Simulation summary

crystal	case	method	average length of the stretching bonds [Å]
α-cristobalite SiO2(101) with 4.9 single silanols per nm²	band of the O-C stretch of CH3 bonded to O (mixed with the Hf-O stretch of O bonded to C and Hf; the highest in wavenumber of 3 such; one mode per cell) at the reacting site before the step O-Hf(OMe)3* + H2S → O-Hf(OMe)2(SH)* + MeOH (earlier: Hf(OMe)4 monomer binds at O-H and loses OMe as MeOH), 1.6 nm² cell	PBEsol	1.395